Task: estimate the r2SCAN meta-GGA result for La2Mg2Sn3 (C2/m).
Answer: La 5d orbital occupancy per atom 2.1, centroid of the occupied La 5d PDOS (E_F = 0) -1.67 eV, La 4f orbital occupancy per atom 0.1, centroid of the occupied La 4f PDOS (E_F = 0) -0.91 eV, Sn 5s orbital occupancy per atom 1.5 and centroid of the occupied Sn 5s PDOS (E_F = 0) -6.93 eV

Q: What does r²SCAN+rVV10 give for FrSnSe3 (P-1)?
A: The Sn 5s orbital occupancy per atom is 1.2, the barycentre of the filled part of the Sn 5s band referenced to the valence band edge E_v is -7.54 eV, the Sn 5p orbital occupancy per atom is 2.1, the Se 4p orbital occupancy per atom is 4.6 and the barycentre of the filled part of the Se 4p band referenced to the valence band edge E_v is -1.81 eV.

Q: What does r2SCAN meta-GGA give for PdPt2Ga2 (C2/m)?
A: The Pd 4d orbital occupancy per atom is 9.3, the centroid of the occupied Pd 4d PDOS (E_F = 0) is -3.10 eV, the Pt 5d orbital occupancy per atom is 9.0, the centroid of the occupied Pt 5d PDOS (E_F = 0) is -3.61 eV, the Ga 4s orbital occupancy per atom is 1.1 and the centroid of the occupied Ga 4s PDOS (E_F = 0) is -7.41 eV.

Task: estimate the r²SCAN+rVV10 result for RbNa2TlI4 (P2/m).
Answer: Rb 4p orbital occupancy per atom 6.0, barycentre of the filled part of the Rb 4p band referenced to the valence band edge E_v -9.99 eV, Tl 6s orbital occupancy per atom 2.0, barycentre of the filled part of the Tl 6s band referenced to the valence band edge E_v -3.93 eV, Tl 6p orbital occupancy per atom 0.9 and I 5p orbital occupancy per atom 5.6

Task: estimate the r2SCAN meta-GGA result for Y4PdSeS2 (P2/m).
Answer: Y 4d orbital occupancy per atom 2.1, Pd 4d orbital occupancy per atom 9.3, centroid of the occupied Pd 4d PDOS (E_F = 0) -3.51 eV, Se 4p orbital occupancy per atom 4.6, centroid of the occupied Se 4p PDOS (E_F = 0) -4.81 eV and S 3p orbital occupancy per atom 4.6

Q: What does r2SCAN meta-GGA give for Hf5In2 (C2/m)?
A: The Hf 5d orbital occupancy per atom is 3.0, the centroid of the occupied Hf 5d PDOS (E_F = 0) is -1.66 eV, the In 5s orbital occupancy per atom is 1.1, the centroid of the occupied In 5s PDOS (E_F = 0) is -6.22 eV, the In 5p orbital occupancy per atom is 2.4 and the centroid of the occupied In 5p PDOS (E_F = 0) is -2.84 eV.

Q: What does r2SCAN meta-GGA give for SrRuCuGe2 (I-4m2)?
A: The Ge 4p orbital occupancy per atom is 3.2 and the centroid of the occupied Ge 4p PDOS (E_F = 0) is -3.19 eV.

Task: estimate the r²SCAN+rVV10 result for C20H32Cl9In3P4 (P1).
Answer: In 5s orbital occupancy per atom 0.9, barycentre of the filled part of the In 5s band referenced to the valence band edge E_v -6.31 eV, In 5p orbital occupancy per atom 1.5, C 2p orbital occupancy per atom 3.3, P 3p orbital occupancy per atom 2.9 and H 1s orbital occupancy per atom 0.6